{"compound": "BaMn2HfO6", "space_group": "R3", "method": "GGA-PBE", "hole conductivity effective mass (directional harmonic mean) [m₀]": 2.328, "largest atomic spin magnetic moment [Bohr magnetons]": 4.287}
{"compound": "ordered Mg0.6Cd0.4O", "space_group": "No. 71", "system": "(001)-plane biaxial strain: +1%", "method": "DFT-LDA", "hole conductivity effective mass (directional harmonic mean) [m₀]": 1.505, "E(ε) − E(0) [meV per atom]": 1.758, "mean biaxial stress (tension positive) [GPa]": 2.809}
{"compound": "MgPb4SSe4", "space_group": "No. 107", "system": "(110)-plane biaxial strain: +1.6%", "method": "GGA-PBE", "hole conductivity effective mass (directional harmonic mean) [m₀]": 0.256, "E(ε) − E(0) [meV per atom]": 4.404, "mean biaxial stress (tension positive) [GPa]": 1.506}
{"compound": "TaNb2VO10", "space_group": "Pm", "method": "GGA-PBE", "hole conductivity effective mass (directional harmonic mean) [m₀]": 2.228}
{"compound": "ordered Si0.5Ge0.5", "space_group": "No. 160", "system": "(11-20)-plane biaxial strain: +0.5%", "method": "r²SCAN", "hole conductivity effective mass (directional harmonic mean) [m₀]": 0.143}
{"compound": "Li8HfO6", "space_group": "No. 148", "method": "GGA-PBE", "hole conductivity effective mass (directional harmonic mean) [m₀]": 1.255}
{"compound": "Sc2InBiO6", "space_group": "No. 8", "method": "GGA-PBEsol", "remark": "doubtful", "hole conductivity effective mass (directional harmonic mean) [m₀]": 1.691}
{"compound": "ordered Zr0.25Ti0.75O2", "space_group": "No. 115", "system": "(110) biaxial strain, ε∥ = -3.6%, ε⊥ = 0", "method": "GLLB-SC", "remark": "doubtful", "hole conductivity effective mass (directional harmonic mean) [m₀]": 2.054}
{"compound": "ordered Sn0.125Si0.875C", "space_group": "No. 156", "system": "(0001)-plane biaxial strain: -2.4%", "method": "r²SCAN", "hole conductivity effective mass (directional harmonic mean) [m₀]": 0.600, "E(ε) − E(0) [meV per atom]": 23.44, "mean biaxial stress (tension positive) [GPa]": -14.91}
{"compound": "ordered InGa0.5Al0.5O3", "space_group": "No. 146", "method": "DFT-LDA", "hole conductivity effective mass (directional harmonic mean) [m₀]": 1.688}
{"compound": "Pt3CdO6", "space_group": "No. 65", "method": "r²SCAN", "remark": "doubtful", "hole conductivity effective mass (directional harmonic mean) [m₀]": 0.999}
{"compound": "ordered KPbP0.5Sb0.5", "space_group": "No. 156", "method": "PW91", "hole conductivity effective mass (directional harmonic mean) [m₀]": 0.242}